Simulation summary

compound	system	functional	remark	result
the aqueous equilibrium [Ru(C2H8N2)(H2O)4]³⁺ ⇌ [Ru(C2H8N2)(OH)(H2O)3]²⁺ + H⁺	ligand, in any protonation state: ethylenediamine	ωB97M-V/SMD//B3LYP-D4 with 12 explicit outer waters	this method missed its lab check; the method's mean absolute error on like measurements is 1.6 log units	pKa at 25 °C 0.8; standard Gibbs energy of reaction at 25 °C 4.6 kJ/mol
heavily doped InAs (F-43m) with 3.7% substitution of As by C ([C] = 6.6×10²⁰ cm⁻³)	periodic supercell, dopant charge state q = 0, undoped r2SCAN+rVV10 cell parameters, site point group -43m	r2SCAN	not checked against measurements	mean nearest-neighbor distance of C 2.247 Å; displacement of C from the lattice site 0.00 Å; mean nearest-neighbor distance of the replaced atom in the undoped host 2.634 Å
amorphous HfO2 on an amorphous SiO2 substrate	O atom (bonded to 3 Hf at 2.08 to 2.13 Å; 2.1 Å from the defect's centre; 5.2 Å into the amorphous HfO2 from the interface) at an O vacancy (charge +2; 5.5 Å into the amorphous HfO2 from the interface) in a stack	HSE06 ΔSCF	atoms' shifts narrowly missed their lab check; one small model of the interface	core-level O 1s binding-energy shift (relative to the same atom without the defect) 0.58 eV
gaseous CoCp(CO)(N2)⁺	cation of: carbonyl(cyclopentadienyl)(dinitrogen)cobalt	ωB97M-V//ωB97X-D3(BJ)	-	ground-state spin multiplicity 2